compound, space group, functional, shear modulus (Hill average) [GPa], Young's modulus (Hill average) [GPa], Poisson's ratio (Hill average), longitudinal speed of sound in a polycrystal [km/s], transverse speed of sound in a polycrystal [km/s], elastic Debye temperature [K]
CsRbS2, #44, r2SCAN, 4.20, 11.47, 0.366, 2.618, 1.205, 117.7